DFT results

dissociation of adsorbed C2H2 into adsorbed CHC and H on the Hf/N-terminated HfN(100) surface / RPBE//rev-vdW-DF2 (remark: the program warned about an electronic state) / activation barrier relative to the adsorbed reactant 1.11 eV